Calculated properties

| Compound | Case | Theory | Remark | Result |
|---|---|---|---|---|
| one Ga atom on defect-free freestanding single-layer 1H-WS2 | - | HSE06+rVV10 on r2SCAN+rVV10 geometries | the same calculation in r2SCAN+rVV10 missed its lab check | −ΔE_ads at the most stable site, relative to the free atom 1.00 eV; energy of the transition state for crossing the sheet, with the free atom as zero 4.55 eV |
| beta-Si3N4 | silicon-site chromium (Cr_{Si}), charge 0, spin 1, about Cs symmetry, nucleus: Si with 4 N at 1.71 to 1.74 Å, 2.94 Å from the atom with the most spin, mean of 4 alike | r2SCAN on HSE06 geometries | the isotropic part lacks core polarization | isotropic HFCC of ²⁹Si -9.75 MHz; silicon-29 dipolar hyperfine coupling constant (A∥ − A_iso)/2 -0.89 MHz |